Calculated properties

TiPt4Al3 (Pmma) was studied in r2SCAN, where its interband ε_2 at 0.5 eV equals 77, its interband ε_2 at 0.75 eV equals 49, its interband ε_2 at 1 eV equals 42, its interband ε_2 at 1.25 eV equals 33, its interband ε_2 at 1.5 eV equals 27 and its interband ε_2 at 2 eV equals 20.